Simulation summary

Formula & Space group & System & Method & Remark & Result \\
\hline
Co4FeMn & P6/mmm, #191 & uniaxially strained by +1.2% along [0001] & SevenNet-0 (machine-learned potential) & - & energy relative to the unstrained cell 1.286 meV/atom; uniaxial stress, positive in tension 3.132 GPa \\
InAl5AsSb5 & P3m1 & +3% biaxial strain in the (11-20) plane, other dimensions held & r²SCAN & - & energy relative to the unstrained cell 20.96 meV/atom; mean in-plane stress, positive in tension 3.587 GPa \\
InN6Y5 & P2/m, #10 & (010) biaxial strain, ε = +0.8% & r²SCAN & - & energy relative to the unstrained cell 2.067 meV/atom; mean in-plane stress, positive in tension 2.847 GPa \\
Cd5STe4 & R3m & -1.6% uniaxial strain along [1-100] & r²SCAN & - & energy relative to the unstrained cell 1.068 meV/atom; uniaxial stress, positive in tension -0.636 GPa \\
K4Sb2Zn & R-3m, #166 & (10-10) biaxial strain, ε = -2% & r²SCAN+D4 & - & energy relative to the unstrained cell 3.568 meV/atom; mean in-plane stress, positive in tension -0.679 GPa \\
Cr3V2 & I4/mmm, #139 & (110) biaxial strain, ε = +0.5% & MACE-MPA-0 (machine-learned potential) & - & energy relative to the unstrained cell 0.673 meV/atom; mean in-plane stress, positive in tension 1.741 GPa \\
PdTa & P4/nmm, #129 & (001) biaxial strain, ε = +1.5% & PET-OMat-S (machine-learned potential) & - & energy relative to the unstrained cell 6.342 meV/atom; mean in-plane stress, positive in tension 4.137 GPa \\
Al2As3Ga4P3 & P-4m2, #115 & uniaxially strained by +3% along [100] & PET-OMat-S (machine-learned potential) & - & energy relative to the unstrained cell 6.569 meV/atom; uniaxial stress, positive in tension 3.125 GPa \\
rock-salt AlN & - & (111) biaxial strain, ε = -1% & r²SCAN & - & energy relative to the unstrained cell 4.248 meV/atom; mean in-plane stress, positive in tension -8.099 GPa \\
TeZr & P4/nmm, #129 & (001) biaxial strain, ε = -2.4% & r²SCAN+D3(BJ) & doubtful & energy relative to the unstrained cell 20.02 meV/atom \\
Al3PSb2 & P3m1, #156 & uniaxially strained by +0.8% along [0001] & r²SCAN & - & energy relative to the unstrained cell 0.624 meV/atom; uniaxial stress, positive in tension 0.940 GPa \\
Pb6S3SeTe2 & C2/m, #12 & shear strain of +3.6% between the [010] and [100] directions & r²SCAN & - & energy relative to the unstrained cell 5.892 meV/atom; shear stress 1.767 GPa \\
K2NiF4-type Ca2O4Si & I4/mmm, #139 & (100) biaxial strain, ε = +2% & PET-OMat-S (machine-learned potential) & - & energy relative to the unstrained cell 7.913 meV/atom; mean in-plane stress, positive in tension 5.639 GPa \\
C2MgMnO6 & R-3, #148 & -1.5% biaxial (10-10) strain at constant perpendicular cell length & PET-OMat-S (machine-learned potential) & - & energy relative to the unstrained cell 3.355 meV/atom; mean in-plane stress, positive in tension -3.684 GPa \\
herzenbergite (SSn) & - & (010) biaxial strain, ε = -1.2% & MACE-MPA-0 (machine-learned potential) & - & energy relative to the unstrained cell 0.718 meV/atom; mean in-plane stress, positive in tension -0.387 GPa \\
Al3GaC2O2 & Fmm2 & -1.6% uniaxial strain along [010] & PBEsol & - & energy relative to the unstrained cell 2.015 meV/atom; uniaxial stress, positive in tension -3.558 GPa \\